DFT results

At the DFT-r2SCAN level, K2Pu3O8(TeO3)2 [P-1] shows a nearest-neighbour bond length d(Pu–O) of 1.77 Å, a nearest-neighbour bond length d(Te–O) of 1.86 Å and a nearest-neighbour bond length d(K–O) of 2.75 Å.